DFT results

ordered Hf0.25Zr0.5Ti0.25O2 (P2/m), +1% (001) biaxial strain
functional: PBE0
calculated minimum vertical band gap: 4.777 eV

ordered Rb0.5Li0.5Se (P63/mmc), constrained to the KLiSe2 lattice
functional: GGA-PBEsol
calculated minimum vertical band gap: 0.887 eV

LiInBr4 (Cmmm)
functional: GW (G0W0@PBE)
calculated minimum vertical band gap: 3.136 eV

ordered Ga0.5Al0.5N (Pmc21), -1% [010] uniaxial strain
functional: GGA-PBEsol
calculated minimum vertical band gap: 2.998 eV

ordered Sc0.5In0.25Al0.25N (Pmmm), +0.75% (001) biaxial strain
functional: r2SCAN0
calculated minimum vertical band gap: 3.047 eV

Ti2N2O (Cmc21)
functional: GGA-PBEsol
calculated minimum vertical band gap: 2.187 eV

Sc3InAl2N6 (C2), -1% [001] uniaxial strain
functional: PBE0
calculated minimum vertical band gap: 3.674 eV

Zn2Al2O5 (P63/mmc)
functional: HSE06@PBE
calculated minimum vertical band gap: 4.049 eV